DFT results

Calculations on an inhibitor layer of (dimethylamino)dimethyl(octyl)silane (bound by SiMe2(nOct)(NMe2) → SiC12H28N* + ½ H2) on clean TiN(100) (1.78 nm² supercell) with RPBE//r²SCAN+rVV10 (remark: r2SCAN+rVV10 missed its lab check on layers' densities and losses; this layer may not form) yield a saturation coverage, until sites run out or further molecules gain over 0.5 eV less than the first of 1.7 molecules per nm².

Calculations on an inhibitor layer of benzenethiol (bound by PhSH → C6H5S* + ½ H2) on W (110), bare (1.48 nm² supercell) with RPBE//r²SCAN+rVV10 (remark: r2SCAN+rVV10 missed its lab check on layers' densities and losses) yield a saturation coverage, until sites run out or further molecules gain over 2.0 eV less than the first of 2.0 molecules per nm².

With optB88-vdW//r²SCAN+rVV10, we obtain for an inhibitor layer of (dimethylamino)trimethylsilane (bound by SiMe3(NMe2) → SiC5H14N* + ½ H2) on Rh (111), bare (0.99 nm² supercell) (remark: r2SCAN+rVV10 missed its lab check on layers' densities and losses; its electronic state is in doubt) a saturation coverage, until sites run out or further molecules gain over 1.0 eV less than the first of 2.0 molecules per nm².

With rev-vdW-DF2//r²SCAN+rVV10, we obtain for an inhibitor layer of benzenethiol (bound by PhSH → C6H5S* + ½ H2) on bare Ru(0001) (1.57 nm² cell) (remark: r2SCAN+rVV10 missed its lab check on layers' densities and losses) a saturation coverage, until sites run out or further molecules gain over 2.0 eV less than the first of 1.9 molecules per nm².

With r²SCAN+rVV10, we obtain for an inhibitor layer of butanethiol (bound by BuSH + OH* → C4H9S* + H2O) on hydroxylated (-111) surface of monoclinic HfO2 with terminal and bridging OH coverages of 2.3 and 2.3 nm⁻², respectively (1.31 nm² supercell) (remark: this method missed its lab check on layers' densities and losses; the full layer is unfavourable at 200 °C and 100 Pa) a saturation coverage, until sites run out or further molecules gain over 0.7 eV less than the first of 3.8 molecules per nm².

With HSE06-D3(BJ)//r²SCAN+rVV10, we obtain for an inhibitor layer of phenylphosphonic acid (bound by PhPO3H2 + OH* → PC6H6O3* + H2O) on methylated a-SiO2 slab modeling SiOCH, bearing 2.8 Si-CH3 groups and 1.4 OH groups per nm² (1.45 nm² supercell) (remark: r2SCAN+rVV10 missed its lab check on layers' densities and losses; another form might fill its gaps; one patch of a glass that a learned potential made; the slab may have a lower form) a saturation coverage, until sites run out or further molecules gain over 0.5 eV less than the first of 0.7 molecules per nm².

With rev-vdW-DF2//r²SCAN+rVV10, we obtain for an inhibitor layer of acetic acid (bound by AcOH → C2H3O2* + ½ H2) on uncovered cubic TaN(100) in a distorted form (1.54 nm² supercell) (remark: r2SCAN+rVV10 missed its lab check on layers' densities and losses; its electronic state is in doubt; r2SCAN+rVV10's magnetism here may be an artefact) a saturation coverage, until sites run out or further molecules gain over 1.3 eV less than the first of 5.2 molecules per nm².